DFT results

1. TlSb2O6 (space group No. 162): DFT (LDA) volumetric mass density 7.37 g/cm^3, decomposition energy ΔE_d (compound minus competing phases) 24 meV/atom, DOS at E_F 0.26 per eV per atom
2. KBa2Bi2O7 (space group No. 139): DFT (r2SCAN) volumetric mass density 6.91 g/cm^3, decomposition energy ΔE_d (compound minus competing phases) 22 meV/atom, energy of cohesion 4.33 eV atom⁻¹, DOS at E_F 0.10 per eV per atom
3. dimolybdenum boride (space group No. 87): DFT (r2SCAN) volumetric mass density 9.23 g/cm^3, decomposition energy ΔE_d (compound minus competing phases) 19 meV/atom, energy of cohesion 6.15 eV atom⁻¹, DOS at E_F 0.67 per eV per atom; vs measured: Mo2B (I4/mcm): density 9.254 g/cm³ (X-ray density)
4. ScTi4C4O (space group No. 139): DFT (r2SCAN) volumetric mass density 4.80 g/cm^3, decomposition energy ΔE_d (compound minus competing phases) -7 meV/atom, energy of cohesion 7.07 eV atom⁻¹, DOS at E_F 0.18 per eV per atom
5. WRe3Ir (space group Amm2), no spin: DFT (r2SCAN) volumetric mass density 20.99 g/cm^3, energy of cohesion 7.61 eV atom⁻¹, DOS at E_F 0.669 per eV per atom
6. ordered Ag4Br0.5Cl0.5 (space group No. 129): rev-vdW-DF2 volumetric mass density 8.13 g/cm^3, decomposition energy ΔE_d (compound minus competing phases) 42 meV/atom, DOS at E_F 0.20 per eV per atom
7. BaNd2MnSeS4 (space group Pnma): DFT (r2SCAN) volumetric mass density 4.96 g/cm^3, decomposition energy ΔE_d (compound minus competing phases) 25 meV/atom
8. MgZnAl4S8 (space group No. 216): DFT (r2SCAN) volumetric mass density 2.93 g/cm^3, decomposition energy ΔE_d (compound minus competing phases) 11 meV/atom, energy of cohesion 4.23 eV atom⁻¹
9. BaCu2 (space group No. 191): r²SCAN+rVV10 volumetric mass density 6.10 g/cm^3, decomposition energy ΔE_d (compound minus competing phases) 42 meV/atom, energy of cohesion 3.47 eV atom⁻¹, DOS at E_F 0.43 per eV per atom
10. tetragonal PdO (space group P42/mmc): DFT (r2SCAN) volumetric mass density 8.13 g/cm^3, decomposition energy ΔE_d (compound minus competing phases) -128 meV/atom, energy of cohesion 4.06 eV atom⁻¹, DOS at E_F 0.19 per eV per atom; vs measured: density 8.3 g/cm³ (tetragonal, 298 K), cohesive energy 741 kJ/mol (heats of formation)
11. GaB2 (space group P6/mmm): DFT (r2SCAN) volumetric mass density 5.40 g/cm^3, decomposition energy ΔE_d (compound minus competing phases) 406 meV/atom, energy of cohesion 4.67 eV atom⁻¹, DOS at E_F 0.15 per eV per atom
12. ZrSnSi2Se6 (space group No. 146): r²SCAN+rVV10 volumetric mass density 4.72 g/cm^3, decomposition energy ΔE_d (compound minus competing phases) 30 meV/atom, energy of cohesion 4.29 eV atom⁻¹
13. LaAuSn (space group No. 216): DFT (r2SCAN) volumetric mass density 8.93 g/cm^3, decomposition energy ΔE_d (compound minus competing phases) -77 meV/atom, energy of cohesion 4.49 eV atom⁻¹
14. Sc2O (space group No. 164): DFT-PBEsol volumetric mass density 3.86 g/cm^3, decomposition energy ΔE_d (compound minus competing phases) 49 meV/atom, DOS at E_F 0.89 per eV per atom
15. SmBiAl2Mo2O12 (space group No. 147): r²SCAN+U volumetric mass density 6.06 g/cm^3, decomposition energy ΔE_d (compound minus competing phases) 75 meV/atom
16. SrBeAl(BO3)2F (space group No. 146): DFT (r2SCAN) volumetric mass density 2.77 g/cm^3, decomposition energy ΔE_d (compound minus competing phases) 77 meV/atom, energy of cohesion 6.35 eV atom⁻¹
17. Mo4N2H (space group R3m): DFT-PBEsol volumetric mass density 9.54 g/cm^3, decomposition energy ΔE_d (compound minus competing phases) 60 meV/atom, DOS at E_F 0.46 per eV per atom
18. YGe4 (space group No. 65): DFT (r2SCAN) volumetric mass density 6.18 g/cm^3, decomposition energy ΔE_d (compound minus competing phases) 162 meV/atom, energy of cohesion 4.18 eV atom⁻¹, DOS at E_F 0.36 per eV per atom
19. Pt2TiO6 (space group No. 136): DFT (r2SCAN) volumetric mass density 9.17 g/cm^3, decomposition energy ΔE_d (compound minus competing phases) 8 meV/atom, energy of cohesion 5.19 eV atom⁻¹
20. cesium platinide (space group No. 194), no spin: r²SCAN+rVV10 volumetric mass density 7.08 g/cm^3, energy of cohesion 2.65 eV atom⁻¹
21. V6ON5 (space group P-62m): DFT-PBEsol volumetric mass density 6.48 g/cm^3, decomposition energy ΔE_d (compound minus competing phases) 12 meV/atom, DOS at E_F 0.22 per eV per atom
22. Hg3InS4 (space group No. 121): DFT-PBEsol volumetric mass density 6.71 g/cm^3, DOS at E_F 0.27 per eV per atom
23. half-Heusler titanium cobalt antimonide: DFT (r2SCAN) volumetric mass density 7.57 g/cm^3, decomposition energy ΔE_d (compound minus competing phases) -280 meV/atom, energy of cohesion 4.64 eV atom⁻¹
24. Cu21OTe16 (space group P1): DFT (r2SCAN) volumetric mass density 7.12 g/cm^3, decomposition energy ΔE_d (compound minus competing phases) 38 meV/atom, energy of cohesion 3.27 eV atom⁻¹, DOS at E_F 0.44 per eV per atom